First-principles data

Compound  Space group  Case  Theory  Remark  Result
Cu  Fm3̄m, #225  ordered alloy with Sb on 1 of 16 Cu sites, neutral Im-3m Cu₁₅Sb cell, [110] uniaxial tensile loading, all other stresses relaxed to zero  r2SCAN  -  ε_trans along [001] at ε_axial = +1% -0.9 %; ε_trans along [001] at ε_axial = +2.5% -2.3 %; ε_trans along [001] at ε_axial = +5% -4.8 %; ε_trans along [001] at ε_axial = +6.2% -6.1 %; ε_trans along [001] at ε_axial = +7.5% -7.4 %; ε_trans along [001] at ε_axial = +8.1% -8.2 %
GaSb  F-43m  in compression along [100], other stresses relaxed  r2SCAN  -  ε_trans (⊥ load, ⊥ [010]) at ε_axial = −0.8% 0.2 %; ε_trans (⊥ load, ⊥ [010]) at ε_axial = −2% 0.6 %; ε_trans (⊥ load, ⊥ [010]) at ε_axial = −4% 1.3 %; ε_trans (⊥ load, ⊥ [010]) at ε_axial = −6% 2.0 %; ε_trans (⊥ load, ⊥ [010]) at ε_axial = −8% 2.8 %; ε_trans (⊥ load, ⊥ [010]) at ε_axial = −10% 3.6 %
Ru  P6₃/mmc, #194  ordered alloy with S on 1 of 16 Ru sites, neutral Ru15S cell of symmetry Pm, in tension along [0001], other stresses relaxed  r2SCAN  the cell distorts with no load, and only one orientation of that was followed  ε_trans along [21̄1̄0] at ε_axial = +10% -1.9 %; ε_trans along [21̄1̄0] at ε_axial = +12.5% -3.3 %
SiC  F4̄3m, #216  [110] compression with full transverse and shear relaxation  r2SCAN  past the first instability in r2SCAN  ε_trans (⊥ load, ⊥ [001]) at ε_axial = −24% 5.6 %
NbN  Fm3̄m, #225  [111] tensile test under a steady hydrostatic tensile preload of 2 GPa, otherwise free to deform, stress and strain zeroed after preloading  r2SCAN  in r2SCAN the structure is unstable, or nearly so, even before it's strained  ε_trans along [11̄0] at ε_axial = +45% -8.5 %; ε_trans along [11̄0] at ε_axial = +47.5% -8.6 %; ε_trans along [11̄0] at ε_axial = +50% -8.8 %; ε_trans along [11̄0] at ε_axial = +52.5% -8.9 %; ε_trans along [11̄0] at ε_axial = +55% -9.0 %; ε_trans along [11̄0] at ε_axial = +57.5% -9.0 %
LiF  Fm3̄m, #225  [111] tensile deformation with full transverse and shear relaxation  r2SCAN  past the first instability in r2SCAN  ε_trans along [11̄0] at ε_axial = +47.5% 3.9 %; ε_trans along [11̄0] at ε_axial = +50% 4.7 %; ε_trans along [11̄0] at ε_axial = +52.5% 5.3 %; ε_trans along [11̄0] at ε_axial = +55% 6.0 %; ε_trans along [11̄0] at ε_axial = +57.5% 6.9 %
GaAs  F4̄3m, #216  ordered alloy with Sb on 1 of 8 As sites, charge-neutral Ga₈As₇Sb cell with F4̄3m symmetry, under [111] uniaxial tensile stress, remaining stresses zero  r2SCAN  -  lateral strain normal to both the tensile axis and [11̄0] at 15% elongation -1.4 %; lateral strain normal to both the tensile axis and [11̄0] at 16.2% elongation -1.4 %; lateral strain normal to both the tensile axis and [11̄0] at 17.5% elongation -1.4 %
Al3Sc  Pm-3m  L12 structure, under a constant hydrostatic tension of 2 GPa, in tension along [111], other stresses relaxed, stress and strain counted from the hydrostatic state  r2SCAN  -  ε_trans along [11̄0] at ε_axial = +15% -1.3 %; ε_trans along [11̄0] at ε_axial = +17.5% -1.4 %; ε_trans along [11̄0] at ε_axial = +20% -1.5 %; ε_trans along [11̄0] at ε_axial = +22.5% -1.6 %